* amorphous SiO2 with 4.1×10¹⁴ OH/cm², reaction [C2H3O2]* + Hf(MeCp)2Me(OMe) → Me* + [C2H3O2]Hf(MeCp)2(OMe) (Hf(MeCp)2Me(OMe) = methoxo(methyl)bis(methylcyclopentadienyl)hafnium) at a full inhibitor layer of acetic acid (bound by AcOH + OH* → C2H3O2* + H2O; 3.4 per nm²), 1.45 nm² cell: r²SCAN+rVV10 (remark: an unconfirmed saddle; one patch of a glass that a learned potential made; the slab has a lower form) partial charge of the reacting Si atom at the transition state from Bader analysis 3.29 e, partial charge of the reacting O atom at the transition state from Bader analysis -1.44 e, partial charge of the reacting Hf atom at the transition state from Bader analysis 2.36 e, partial charge of the reacting C atom at the transition state from Bader analysis -0.58 e
* β-Si3N4(0001) surface terminated with 6.0 F and 6.0 NH per nm², ligand transfer F* + BCl3 → Cl* + BFCl2, which hands Cl to a top Si atom (originally bonded to 3 N and 1 F), 1.50 nm² cell: r²SCAN+rVV10 TS Bader partial charge on the reacting Si atom 3.13 e, TS Bader partial charge on the reacting F atom -0.89 e, TS Bader partial charge on the reacting B atom 2.19 e, TS Bader partial charge on the reacting Cl atom -0.68 e